Computed values

Q: What does HSE06 give for the In–vacancy pair (In_Si–V_Si) in diamond cubic Si [Fd-3m] (charge -2, spin 1/2, about C2h symmetry, nucleus: Si with 3 Si at 2.34 to 2.39 Å and 1 In at 2.83 Å, with the most spin, mean of 4 alike)?
A: The atomic spin population (Voronoi partitioning) is 0.157 electrons, the s-projected spin magnetization within the atom's PAW sphere is 0.019 electrons and the p contribution to the site's PAW-sphere spin magnetisation is 0.056 electrons.

Task: estimate the r2SCAN-D4//ωB97X-D3(BJ) result for gaseous ReO2Br (name: bromodioxorhenium) (remark: not checked against measurements).
Answer: vertical ionization energy 9.50 eV, first adiabatic ionization energy 9.34 eV, vertical first electron affinity 2.17 eV, adiabatic electron affinity 2.42 eV and anion vertical electron detachment energy (VEDE) 2.49 eV

Q: What does optB88-vdW//rev-vdW-DF2 give for the reaction Rh(cod)(Cp)* → Rh(cyclo[CH2CH2CHCHCH2CHCHCH])(Cp)* + H* on Rh(111) precovered with 7.6 O per nm² (1.57 nm² cell, cod: 1,5-cyclooctadiene) (remark: the same calculation in rev-vdW-DF2 missed its lab check on clean surfaces' barriers; the layer rearranges into a higher form than its reference, and a lower one may exist; the search may have missed a lower arrangement of the layer; any barrier to entering the layer is left out)?
A: The TS energy vs. gas-phase reactant is -0.71 eV.

Q: What does rev-vdW-DF2 give for an ordered monolayer of the sulfonic acid C6H6O3S (R-SO3H → RSO3* + ½ H2, R = phenyl) on clean tungsten (110) surface (4.72 molecules per nm², 2 per cell) (remark: not checked against measurements)?
A: The SAM formation energy per molecule vs the unfunctionalized surface and gas-phase precursor (negative if exothermic) is -2.84 eV, the monolayer formation energy per unit area from the uncoated surface and the gas (negative if favourable) is -13.4 eV/nm² and the Φ_bare is 5.07 eV.

Q: What does scalar-relativistic ωB97M-V give for a single gas-phase pair of neutral Ag and Cs atoms (lowest electronic state found, relative to the separate atoms) (remark: not checked against measurements)?
A: The interatomic potential energy U(r) at r = 2.4 Å is -0.078 eV and the interatomic potential energy U(r) at r = 2.6 Å is -0.844 eV.

Q: What does r2SCAN give for an O atom (bonded to 1 In, 1 Ga and 1 Zn; 3.82 Å from the defect) at interstitial H (charge -1; as a hydroxyl; nearest metals In at 2.6 Å, In at 2.6 Å, Ga at 2.6 Å, In at 3.0 Å and In at 3.1 Å) in amorphous In-Ga-Zn oxide (In:Ga:Zn = 2:1:1) (remark: such values missed their lab check; a learned potential made the glass; it may ionize in a larger cell; metals trap two of the electrons, and in HSE06 such forms are almost never as stable as charge +1; includes a lasting rearrangement of the glass)?
A: The ¹⁷O quadrupole coupling C_Q (eQV_zz/h) is 5.46 MHz and the quadrupolar asymmetry is 0.52.

Q: What does B3LYP-D4/C-PCM give for the first intermediate in the aqueous cleavage of the Si-C bond of Si(OH)3-CH2SiH3 (a cluster model of SiC or SiCO) by HF (3 further explicit waters, etchant at 1 mol/L, dissociative path; at this point: with the bond whole)?
A: The Si(central)–C(leaving) bond length is 2.081 angstrom.

Task: estimate the transition-state theory on HSE06-D3(BJ)//r2SCAN+rVV10 result for H2 adsorbed on a full inhibitor layer of acetylacetone (enol) (bound by Hacac + OH* → C5H7O2* + H2O; 3.6 per nm²) on a-Al2O3 with a surface OH coverage of 7.2 per nm² (1.11 nm² cell) (remark: r2SCAN+rVV10 missed its lab check on layers' densities and losses; one patch of a glass that a learned potential made; the slab has a lower form).
Answer: log10 of the first-order rate constant for molecular desorption in s⁻¹ at 150 °C 12.9 and log10 of the first-order rate constant for molecular desorption in s⁻¹ at 450 °C 13.2